Simulation summary

Compound	Symmetry	Case	Theory	Result
C₃HfTa₂	Immm, orthorhombic	biaxial ε_∥ = -1.5% in (001) ∥ {110}_cubic	DFT-PBE	DOS within ~0.4 eV of E_F 0.260 states/eV per atom
S₂Te₂TiW	P-6m2, hexagonal	neutral titanium-on-tellurium antisite, calculated in a cell of 24 atoms	vdW-DF2	DOS within ~0.4 eV of E_F 0.537 states/eV per atom; spin polarization near the Fermi level -0.30 %; maximum local spin moment 0.642 μ_B